DFT results

PBEsol+DMFT run on HgMnO3 [R-3], neutral H interstitial, 30-atom cell finished: largest lasting moment of a d shell in the paramagnet = 3.853 μB, largest instantaneous moment of a d shell = 3.948 μB
HSE06 run on MgYPt2Si2 [P-3m1], (11-20) surface plane, film 6.3 angstroms in thickness finished: theoretical band gap = 0.0 eV